Computed values

Compound & Symmetry & Method & Result & experimental value \\
\hline
orthorhombic GaInSe2 & Pmn21 & r2SCAN+rVV10 & ρ 5.77 g/cc; energy above the lowest-energy combination of other phases 69 meV atom⁻¹; cohesive energy Ec 3.37 eV/atom & - \\
cubic ThS (thorium monosulfide) & Fm-3m & r2SCAN meta-GGA & ρ 9.36 g/cc; energy above the lowest-energy combination of other phases -126 meV atom⁻¹; cohesive energy Ec 6.49 eV/atom; density of states at the Fermi level 0.63 per eV per atom & density = 9.56 g/cm³ (NaCl type, X-ray density, X-ray diffraction), cohesive energy = 6.55 eV per atom (heat of atomization) \\
tetragonal PtRb2Cl2F4 & I4/mmm & r2SCAN+rVV10 & ρ 4.83 g/cc; energy above the lowest-energy combination of other phases 31 meV atom⁻¹; cohesive energy Ec 3.66 eV/atom & - \\
monoclinic NbBiSr2O6 & Pc & r2SCAN meta-GGA & ρ 6.43 g/cc; energy above the lowest-energy combination of other phases 38 meV atom⁻¹; cohesive energy Ec 5.63 eV/atom & - \\
trigonal Ni2CeKSb2 & P-3m1 & DFT (PBE) & ρ 5.80 g/cc; energy above the lowest-energy combination of other phases 84 meV atom⁻¹; cohesive energy Ec 3.88 eV/atom; density of states at the Fermi level 0.71 per eV per atom & - \\
hexagonal PtLaSb & P63/mmc & r2SCAN+rVV10 & ρ 10.02 g/cc; energy above the lowest-energy combination of other phases -90 meV atom⁻¹; cohesive energy Ec 5.70 eV/atom; density of states at the Fermi level 0.258 per eV per atom & - \\
HfN & P63/mmc & r2SCAN+rVV10 & ρ 13.86 g/cc; cohesive energy Ec 7.70 eV/atom; density of states at the Fermi level 0.22 per eV per atom & HfN (NaCl type, Fm-3m): cohesive energy = 8.03 eV per atom; HfN (cubic, Fm-3m): density = 13.8 g/cm³ (298 K) \\
cubic PtMgLiSb & F-43m & r2SCAN meta-GGA & ρ 8.50 g/cc; energy above the lowest-energy combination of other phases 132 meV atom⁻¹; cohesive energy Ec 3.54 eV/atom; density of states at the Fermi level 0.08 per eV per atom & - \\
cubic LiBH4 (lithium borohydride) & F-43m & r2SCAN meta-GGA & ρ 0.44 g/cc; energy above the lowest-energy combination of other phases 112 meV atom⁻¹; cohesive energy Ec 3.11 eV/atom & LiBH4 (Pnma): density = 0.666 g/cm³ \\
orthorhombic GeN2H4 & Cmc21 & r2SCAN+rVV10 & ρ 2.64 g/cc; energy above the lowest-energy combination of other phases 70 meV atom⁻¹; cohesive energy Ec 3.53 eV/atom & - \\
rhombohedral ThNI (thorium nitride iodide) & R-3m & r2SCAN+rVV10 & ρ 7.85 g/cc; energy above the lowest-energy combination of other phases 99 meV atom⁻¹; cohesive energy Ec 6.16 eV/atom & - \\
tetragonal UBaO2F4 & I-4 & r2SCAN meta-GGA & ρ 4.61 g/cc; energy above the lowest-energy combination of other phases 148 meV atom⁻¹; cohesive energy Ec 5.71 eV/atom & - \\
tetragonal ZnPd2Li3Ge2 & P-4m2 & r2SCAN meta-GGA & ρ 6.65 g/cc; energy above the lowest-energy combination of other phases 31 meV atom⁻¹; cohesive energy Ec 3.26 eV/atom; density of states at the Fermi level 0.29 per eV per atom & - \\
α-bismuth selenide & - & r2SCAN+rVV10 & ρ 7.48 g/cc; energy above the lowest-energy combination of other phases -72 meV atom⁻¹; cohesive energy Ec 3.08 eV/atom & density = 7500 kg/m³, cohesive energy = 2.62 eV per atom (heats of formation) \\
trigonal Al2CaGe2 & P-3m1 & r2SCAN meta-GGA & ρ 3.69 g/cc; energy above the lowest-energy combination of other phases -118 meV atom⁻¹; cohesive energy Ec 3.89 eV/atom; density of states at the Fermi level 0.05 per eV per atom & - \\
IrSbS & Pmn21 & r2SCAN+rVV10 & ρ 9.97 g/cc; cohesive energy Ec 5.04 eV/atom & IrSbS (tolovkite, P213): density = 10.5 g/cm³ (calculated from X-ray cell) \\
Pa3Ir & Cmcm & r2SCAN meta-GGA & ρ 15.77 g/cc; cohesive energy Ec 6.95 eV/atom; density of states at the Fermi level 1.636 per eV per atom & - \\
monoclinic ZnHgF4 & P2/c & r2SCAN meta-GGA & ρ 7.23 g/cc; energy above the lowest-energy combination of other phases 21 meV atom⁻¹; cohesive energy Ec 2.99 eV/atom & - \\
cubic Hg4Ni & Im-3m & r2SCAN meta-GGA & ρ 12.75 g/cc; cohesive energy Ec 1.31 eV/atom; density of states at the Fermi level 0.25 per eV per atom & - \\
Li2Bi & Cmcm & r2SCAN+rVV10 & ρ 5.78 g/cc; energy above the lowest-energy combination of other phases 35 meV atom⁻¹; cohesive energy Ec 2.45 eV/atom; density of states at the Fermi level 0.17 per eV per atom & - \\
monoclinic Ti4AgS8 & P2/m & r2SCAN+rVV10 & ρ 3.74 g/cc; energy above the lowest-energy combination of other phases 4 meV atom⁻¹; cohesive energy Ec 5.04 eV/atom; density of states at the Fermi level 0.42 per eV per atom & - \\
orthorhombic TaHgS2 & Pbcm & r2SCAN+rVV10 & ρ 8.60 g/cc; density of states at the Fermi level 0.442 per eV per atom & - \\
tetragonal Ir3NbZr4Sc2 & P4/mbm & r2SCAN meta-GGA & ρ 9.04 g/cc; energy above the lowest-energy combination of other phases 122 meV atom⁻¹; cohesive energy Ec 6.47 eV/atom; density of states at the Fermi level 0.75 per eV per atom & - \\
Rb4CaSb2 & R-3m & r2SCAN+rVV10 & ρ 2.73 g/cc; energy above the lowest-energy combination of other phases 214 meV atom⁻¹; cohesive energy Ec 2.10 eV/atom & - \\
Mg2AgH & I-4m2 & r2SCAN meta-GGA & ρ 4.25 g/cc; energy above the lowest-energy combination of other phases 149 meV atom⁻¹; cohesive energy Ec 2.22 eV/atom; density of states at the Fermi level 0.18 per eV per atom & - \\
hexagonal W3Y2Cs2O13 & P63/mmc & r2SCAN meta-GGA & ρ 4.81 g/cc; energy above the lowest-energy combination of other phases 133 meV atom⁻¹; cohesive energy Ec 6.20 eV/atom & - \\
monoclinic Pb2TeO5 & C2/c & r2SCAN meta-GGA & ρ 8.70 g/cc; energy above the lowest-energy combination of other phases -29 meV atom⁻¹; cohesive energy Ec 4.02 eV/atom & density = 8.806 g/cm³ (ottoite, calculated from X-ray cell) \\
Rb2TeO3 & P-3 & r2SCAN meta-GGA & ρ 4.18 g/cc; energy above the lowest-energy combination of other phases -108 meV atom⁻¹; cohesive energy Ec 3.66 eV/atom & - \\
hexagonal AlBaLi4 & P6/mmm & r2SCAN meta-GGA & ρ 2.06 g/cc; cohesive energy Ec 2.02 eV/atom & - \\
orthorhombic AlSnO4B & Pnma & r2SCAN+rVV10 & ρ 4.66 g/cc; energy above the lowest-energy combination of other phases -22 meV atom⁻¹; cohesive energy Ec 6.15 eV/atom & - \\
monoclinic ZnSrNa2Sb2 & P21/m & r2SCAN meta-GGA & ρ 4.35 g/cc; energy above the lowest-energy combination of other phases 6 meV atom⁻¹; cohesive energy Ec 2.48 eV/atom & - \\
Si2(OH)3F5 & P1 & r2SCAN+rVV10 & ρ 3.21 g/cc; cohesive energy Ec 4.82 eV/atom & - \\